r²SCAN run on beta-Si3N4 [P6_3/m, No. 176], at p = 10 GPa finished: CBM effective mass = 0.49 m_0; vs experimental value: Si3N4 (amorphous): electron mass = 0.5 m_e (film, approximate value)
revPBE run on AlN, uniaxially strained by +1.6% along [0001] finished: CBM effective mass = 0.29 m_0
GGA-PBE run on wurtzite MgTe, -0.5% isotropic strain within the (0001) plane finished: CBM effective mass = 0.17 m_0
GGA-PBE run on tetragonal Ca2BiNbO6 [I4/m, No. 87] finished: CBM effective mass = 0.62 m_0
rev-vdW-DF2 run on trigonal ordered In0.25Ga0.75S [P3m1, No. 156], +1% isotropic strain within the (0001) plane finished: CBM effective mass = 0.16 m_0
rev-vdW-DF2 run on hexagonal LuZn3PAs2 [P-6m2, No. 187] finished: CBM effective mass = 0.07 m_0
AM05 run on cubic Na3BaLuSe4 [P-43m, No. 215], uniaxially strained by +1.5% along [001] finished: CBM effective mass = 0.33 m_0
r²SCAN run on cubic ordered Mg0.5Hg0.5In2S4 [F-43m, No. 216], +4.5% biaxial (110) strain at constant perpendicular cell length finished: CBM effective mass = 0.09 m_0